Calculated properties

When a free-standing (112) slab, 0.23 nm thick, of tetragonal Al3Hf (space group I4/mmm) (D022 structure, 1 atomic layer, 300 K, current along [1-10]) is calculated with PBEsol + non-self-consistent spin-orbit coupling on rescaled r2SCAN geometries (remark: not checked against measurements; the relaxation wasn't fully converged; functionals differ widely on its moments; run without spin, though it may be magnetic), the G_ball/W is 1.36 G₀/nm, the G_ballistic/A is 0.450 ×10¹⁵ S/m², the specific ballistic conductance (G/A) divided by its bulk value is 0.987 and the conductivity ratio σ/σ_bulk assuming equal, constant relaxation times is 0.371. We ran r2SCAN+rVV10 on a Si atom (bonded to N and 3 C) of intact adsorbed SiMe3(NMe2) on clean anatase-TiO2(101) slab (coverage 0.86 per nm²) and found that its d_Si-N is 1.82 angstrom, its minimum Si–C bond length is 1.86 angstrom, its longest Si–C bond length is 1.88 angstrom and its height h above the top non-H atom of the adsorbate-free slab is 2.6 angstrom. When SiH3SiHSiH3 adsorbed on Si-terminated tetragonal MoSi2(112) precovered with 6.5 Br per nm² (1.24 nm² cell) is calculated with rev-vdW-DF2 (remark: this method missed its lab check on clean surfaces; the surface itself rearranges; the layer rearranges into a higher form than its reference, and a lower one may exist; the layer has a lower arrangement that the search missed), the reaction energy of formation from gaseous SiH4 and gaseous H2 is -0.12 eV and the shift in adsorption energy vs. the clean surface (positive if weaker) is 0.96 eV. We ran r2SCAN-D4/SMD//B3LYP-D4 on the reaction SiF3-Si(OH)3 + HF (Si-Si cleavage, aqueous, Si cluster model) (3 further explicit waters, etchant at 1 mol/L, associative path) (remark: this method missed its lab check) and found that its Gibbs free energy of the reactant complex relative to the separated reactants at 25 °C is 15.4 kJ/mol, its Gibbs energy of the first transition state relative to the separated reactants (Si-F forms, Si-O forms and H transfer, 25 °C) is 44.0 kJ/mol, its ΔG for forming the first intermediate, an adduct, from the separate reactants at 25 °C is 15.2 kJ/mol, its G_rel(TS2) for Si-Si scission and H transfer (T = 25 °C, isolated reactants = 0) is 92.2 kJ/mol, its Gibbs free energy of the second intermediate (bond cleaved, new group on the central atom) relative to the separated reactants at 25 °C is 69.7 kJ/mol and its Gibbs free energy change from the separated reactants to the product complex at 25 °C is -127.2 kJ/mol. We ran rev-vdW-DF2 on SiH4* → SiH3* + H* on Si-terminated PtSi(011) (b < a < c) with 5.7 F nm⁻² preadsorbed (1.58 nm² cell) (remark: this method missed its lab check on clean surfaces' barriers; the layer has a lower arrangement that the search missed; the surface itself rearranges; counts from the reactant's rearranged layer; it binds differently on the clean surface) and found that its transition-state destabilisation relative to the clean surface, both energies referenced to the gas (positive = less stable) is 0.07 eV. When the gas-phase reaction MoBr4 + N2H4 → Mo(NH2NH)Br3 + HBr is calculated with transition-state theory with Eckart tunneling on PW6B95-D3(BJ)//ωB97X-D3(BJ) (remark: the same calculation in ωB97M-V missed its lab check on rates; overstated, as the saddle lies below the reactants), the base-10 logarithm of the limiting high-pressure rate constant k∞ in cm³ molecule⁻¹ s⁻¹ at 100 °C is -13.4, the base-10 logarithm of the limiting high-pressure rate constant k∞ in cm³ molecule⁻¹ s⁻¹ at 200 °C is -13.5, the base-10 logarithm of the limiting high-pressure rate constant k∞ in cm³ molecule⁻¹ s⁻¹ at 300 °C is -13.5 and the base-10 logarithm of the limiting high-pressure rate constant k∞ in cm³ molecule⁻¹ s⁻¹ at 400 °C is -13.4. When a Zn atom (neighbours O at 1.81, 1.90 and 1.92 Å; nearest metal Zn at 2.76 Å; 2.36 Å from the defect) at an O vacancy (charge +2; the missing O was bonded to 1 In and 3 Zn; nearest metals Zn at 2.4 Å, In at 2.4 Å, Zn at 2.5 Å, Zn at 2.7 Å and Zn at 2.9 Å) in amorphous InZnO_x (In/Zn = 1/3) is calculated with HSE06 ΔSCF on r2SCAN geometries (remark: not checked against measurements; a learned potential made the glass; without the cell's charged background, about 0.2 eV higher per unit of positive charge), the Zn 2p core-level binding energy shift relative to the Zn average in the defect-free film is 1.02 eV. We ran DD-r2SCAN on O on As's site next to a vacancy of As in zinc-blende GaAs (space group F-43m) (net spin 0 μB at charge +2 and 1 μB at charge +1, in a metastable form at charge +2) (remark: one charge is never the lowest (negative U); such values missed their lab check) and found that its relaxation energy in charge state +2, from the equilibrium geometry of charge state +1 is 0.53 eV and its relaxation energy in charge state +1, from the equilibrium geometry of charge state +2 is 0.41 eV. When outward diffusion of H at the stepped Ru(10-15) surface (the most weakly bound atom of an adsorbed layer of 9.9 H atoms/nm² (10 per cell), with the others left on the surface, from its most stable site 2.15 to 4.3 Å deep to that up to 2.15 Å deep) is calculated with r2SCAN+rVV10 on rescaled rev-vdW-DF2 geometries (remark: not checked against measurements), the overall energy barrier without zero-point correction is 0.73 eV. We ran RPBE on one tungsten adatom on a 1×1 commensurate niobium overlayer two atomic layers thick on Ta(110) (remark: not checked against measurements; the added element's arrangement is assumed) and found that its Ea for hopping along the fast-diffusion direction is 0.488 eV. We ran HSE06 ΔSCF on r2SCAN geometries on an O atom (neighbours Ga at 1.82 Å (which has 4 O), Zn at 1.93 Å (4 O), Ga at 1.93 Å (4 O); 2.91 Å from the defect) at an O vacancy (charge 0; the missing O was bonded to 2 In and 1 Ga; nearest metals Ga at 1.5 Å, In at 1.7 Å, In at 2.2 Å, Ga at 3.3 Å and Ga at 3.5 Å) in amorphous In-Ga-Zn oxide (In:Ga:Zn = 1:1:2) (remark: not checked against measurements; a learned potential made the glass) and found that its O 1s core-level binding energy shift relative to the O average in the defect-free film is 0.21 eV. We ran DFT-HSE06 on a beryllium atom occupying a silicon lattice site next to a titanium atom occupying a silicon lattice site in 4H-silicon carbide (space group P63mc) (4H polytype, charge -1, spin 1/2, on the hexagonal site of Si and the quasi-cubic site of Si, about C1 symmetry, nucleus: Ti with 4 C at 1.95 to 2.06 Å, part of the defect, 4.42 Å from the atom with the most spin) (remark: not checked against measurements) and found that its ⁴⁷Ti quadrupolar coupling constant is 22.2 MHz and its electric field gradient asymmetry parameter is 0.53. We ran RPBE ΔSCF on r2SCAN+rVV10 geometries on an O atom (in ClMoO2; bonded to Mo, and to Co of the surface) of the adsorbed product of the step MoO2Cl2 → MoO2Cl* + Cl* on clean Co(0001) (coverage 1.19 per nm²) (remark: not checked against measurements; the product may have lower forms) and found that its O 1s binding energy shift relative to O bonded to Mo in gas-phase MoO2Cl2 (work function of the adsorbate-free surface added) is -3.40 eV. When Be-Hf co-doped wurtzite GaN with 16.7% Be and 16.7% Hf on the cation sites (stress-free, one quasi-random Ga32Be8Hf8N48 cell, single domain) is calculated with DFT-HSE06 (remark: not checked against measurements), the piezoelectric tensor component e33 is 1.91 C/m², the piezoelectric tensor component e31 is -0.46 C/m², the piezoelectric tensor component e15 is -0.15 C/m² and the effective thin-film piezoelectric coefficient e31,f is -1.28 C/m². We ran harmonic transition-state theory on optB88-vdW//rev-vdW-DF2 on the reaction Al(C2H5)2(EtCp)* → Al(C2H5)2* + (EtCp)* on Al-terminated RuAl(100) (remark: the same calculation in rev-vdW-DF2 missed its lab check on barriers; an adsorbate's ring lies on the surface, and has nearly left its metal; no saddle, and the path may rise further) and found that its log10 of the rate constant of the forward reaction in s⁻¹ at 200 °C is 12.0, its log10 of the rate constant of the forward reaction in s⁻¹ at 300 °C is 12.1 and its log10 of the rate constant of the forward reaction in s⁻¹ at 400 °C is 12.2. We ran r2SCAN+rVV10 on the etch reaction SnF4(s) + THF(g) → SnF4(THF)(g) of bulk SnF4 crystal (space group I4/mmm) and found that its overall reaction energy, normalized per atom removed is 0.93 eV. We ran optB88-vdW on rev-vdW-DF2 geometries on an ordered monolayer of the amine C18H39N (R-NH2 → RNH2*, R = octadecyl) on clean Rh(111) (4.6 molecules per nm², 2 per cell) (remark: not checked against measurements) and found that its average reaction energy per adsorbate (uncoated surface and gas as reference, negative = favourable) is -3.10 eV. When a Ga atom (bonded to 4 O; 3.10 Å from the defect) at interstitial H (charge -1; as H on metal; nearest metals Ga at 1.6 Å, Ga at 2.0 Å, Ga at 2.5 Å, Ga at 3.1 Å and Zn at 3.4 Å) in amorphous GaZnO_x (Ga/Zn = 2/1) is calculated with LAK on r2SCAN geometries (remark: such values missed their lab check; a learned potential made the glass; usually not the lowest form at this charge), the quadrupole interaction constant C_Q of the ⁷¹Ga nucleus is -13.2 MHz. When a Ga atom (bonded to 4 O; 3.34 Å from the defect) at interstitial H (charge -1; as H on metal; nearest metals Ga at 1.7 Å, Zn at 1.7 Å, Zn at 2.7 Å, Ga at 3.3 Å and Ga at 3.3 Å) in amorphous InGaZnO4 is calculated with HSE06 on r2SCAN geometries (remark: such values missed their lab check; a learned potential made the glass; usually not the lowest form at this charge; includes a lasting rearrangement of the glass), the quadrupole interaction constant C_Q of the ⁷¹Ga nucleus is -12.9 MHz. When an O atom (bonded to 1 In and 2 Ga; 3.74 Å from the defect) (the higher in coupling of 2 such) at interstitial H (charge +1; as a hydroxyl; nearest metals Ga at 2.4 Å, In at 2.5 Å, In at 2.5 Å, Zn at 2.7 Å and Ga at 2.9 Å) in amorphous 1:3:2 indium-gallium-zinc oxide is calculated with LAK on r2SCAN geometries (remark: such values missed their lab check; a learned potential made the glass), the NQCC C_Q for ¹⁷O is 5.54 MHz. When the reaction O-In(NMe2)2* + H2O → O-In(NMe2)(OH)* + HNMe2 (co-reactant's ligand exchange; following O-H* + In(NMe2)3 → O-In(NMe2)2* + HNMe2; the grafted In is bonded to one O and one OH of the surface) on α-cristobalite SiO2(101) with 4.9 single silanols per nm² (1.63 nm² cell) is calculated with r2SCAN+rVV10 (remark: the starting surface has a lower form), the ΔE_ZPE for the forward barrier from the adsorbed state is -0.04 eV, the ΔE_ZPE of the TS, referenced to infinitely separated reactants is 0.07 eV, the ΔE_ZPE for reactant adsorption before reaction is 0.11 eV and the zero-point contribution to the reaction energy, with reactants and products each at infinite separation is 0.08 eV. We ran r2SCAN + one-dimensional multiphonon theory with HSE06 coupling on C on O's site in MgO (space group Fm-3m) (net spin 3 μB at charge +1 and 2 μB at charge 0) (remark: the carrier changes its orbital on the way; such values missed their lab check badly, and real capture can be far faster) and found that its direct MPE hole capture cross section at 300 K (initial charge 0) is 1.6e-16 cm². When the aqueous oxidation of the Si-H bond of Si(OSiH3)(SiH3)2-H (a cluster model of silicon's native oxide) by ClO⁻ (3 further explicit waters, etchant at 1 mol/L, multistep oxidation) is calculated with r2SCAN-D4/SMD//B3LYP-D4 (remark: this method missed its lab check; only the oxidant's O transfer was searched, and its Cl transfer may be much faster), the maximum Gibbs energy rise from the reactants or any minimum to a later transition state at 25 °C is 32.7 kJ/mol and the log10 of the reaction rate per bond in 1/s from the Eyring equation at 25 °C with 1 M etchant is 7.1. We ran PBEsol ΔSCF on r2SCAN+rVV10 geometries on a Si atom (in H8NSi3; bonded to 2 H and N, and to N of the surface) of the adsorbed product of the step N-H* + SiH3(NSi2H6) → N-SiH2(NSi2H6)* + H2 on β-Si3N4(0001) with 6.0 NH2 and 6.0 NH per nm² (coverage 0.67 per nm²) (remark: not checked against measurements; the product may have lower forms) and found that its Si 2p3/2 core-electron binding energy shift (ΔCEBE) relative to Si attached to 3 H and N in an isolated SiH3(NSi2H6) molecule is -1.85 eV. When (001)-oriented polar orthorhombic Hf0.5Zr0.5O2 (space group Pca2_1) between short-circuited oxygen-terminated RuO2(100) electrodes (8 cation planes thick, ordered alloy, rutile RuO2 strained to fit the film, abrupt single-domain model, polarization counted from cubic fluorite, with 1/2 N added for each outermost cation at its top interface, polarized away from the top interface) is calculated with HSE06 band edges on the r2SCAN+rVV10 line-up (remark: this method missed its lab check; sensitive to spin), the electron injection barrier at the electrode from which the polarization points away is 3.82 eV, the electron SBH at the interface on the head side of the polarization vector is 2.49 eV, the hole barrier height for polarization directed away from the interface is 1.92 eV and the p-type Schottky barrier with polarisation pointing towards the interface is 3.26 eV. We ran DFT-r2SCAN on a lanthanum atom occupying a zirconium lattice site next to a titanium atom occupying a zirconium lattice site in monoclinic zirconia (in its lowest form at each charge) (remark: not checked against measurements) and found that its ε(−/2−) − Ev is 3.67 eV, its pressure derivative of the (-1/-2) level position above the valence-band maximum is 12 meV/GPa and its pressure coefficient of the (-1/-2) transition level relative to the conduction band, as depth below the CBM is -11 meV/GPa. We ran binary-encounter-Bethe (BEB) theory on G0W0 levels//ωB97X-D3(BJ) on gaseous Ru(C4H6)(CO) (name: (butadiene)(carbonyl)ruthenium) (remark: not checked against measurements) and found that its 8 eV total electron ionisation (EI) cross-section is 0.0599 Å², its 10 eV total electron ionisation (EI) cross-section is 1.05 Å², its 12 eV total electron ionisation (EI) cross-section is 2.44 Å², its 15 eV total electron ionisation (EI) cross-section is 4.80 Å², its 20 eV total electron ionisation (EI) cross-section is 9.23 Å² and its 30 eV total electron ionisation (EI) cross-section is 15.4 Å². We ran HSE06 on r2SCAN geometries on an O atom (bonded to 3 In at 2.07 to 2.11 Å) (the lower in coupling of 2 such) in non-crystalline In2O3 (defect-free, quenched sample 7) (remark: such values missed their lab check; a learned potential made the glass) and found that its NQCC C_Q for ¹⁷O is 5.06 MHz. We ran DFT-r2SCAN on a Ga atom (bonded to 4 O; to 5 O without the defect; 3.74 Å from the defect) at an O vacancy holding one H (charge +1; as H on metal; the missing O was bonded to 3 Ga; nearest metals Ga at 1.8 Å, Ga at 2.3 Å, Ga at 3.1 Å, Zn at 3.1 Å and Ga at 3.5 Å) in amorphous GaZnO_x (Ga/Zn = 5/1) (remark: such values missed their lab check; a learned potential made the glass) and found that its quadrupole interaction constant C_Q of the ⁷¹Ga nucleus is 22.8 MHz and its quadrupolar asymmetry parameter ηQ is 0.75. We ran DFT-PBEsol on the band of the Al-O stretch of OH bonded to Al (5 modes per cell) on hydroxyl-covered α-Al2O3(1-102) with terminal OH at 4.1/nm² and bridge-bonded OH at 4.1/nm² (1.2 nm² cell) (remark: not checked against measurements) and found that its IIR per cell (E ⊥ surface) is 130 km/mol. We ran DFT-r2SCAN on H interstitial near the amorphous HfO2/amorphous SiO2 interface (4.0 Å into the amorphous HfO2 from interface 1, bonded to 1 O at charge +2, bonded to 3 Hf at charge -1, Fermi level at the VBM of amorphous HfO2, against H2 molecules) (remark: one site in one model; the H stays a proton, with its electrons on the stack's own atoms; not checked against measurements) and found that its defect formation energy in charge state 0 is 2.46 eV. When TS(NbBr5 + SiH2Cl2 → Nb(SiHCl2)Br4 + HBr, gas-phase silylation) (singlet path) is calculated with ωB97X-D3(BJ), the r_Nb–Br (breaking bond) is 3.00 angstrom, the MBO(Nb–Br) for the breaking bond is 0.45, the r_H–Si (breaking bond) is 2.01 angstrom, the MBO(H–Si) for the breaking bond is 0.11, the length of the forming Nb–Si bond is 2.70 angstrom and the Mayer's bond order for the nascent niobium-silicon bond is 0.82.